{"formula": "orthorhombic GeSbSe", "sg": "Pnna, #52", "case": "+1.5% biaxial strain in the (001) plane", "xc": "PBE+D3(BJ)", "ΔE vs. the undeformed cell [meV atom⁻¹]": 2.354, "mean in-plane stress (negative in compression) [GPa]": 0.901}
{"formula": "Hf3ZrO8", "sg": "P-4m2", "xc": "DFT-PBE", "mean atomic volume [Å^3/atom]": 11.4}
{"formula": "Mg3H4O5", "sg": "P-3m1", "xc": "PBEsol+D3", "directional harmonic mean hole mass ⟨1/mh*⟩⁻¹ [m₀]": 1.186}
{"formula": "HfTi3O8", "sg": "C2/m", "xc": "GFN1-xTB (tight binding)", "theoretical E_gap [eV]": 1.41}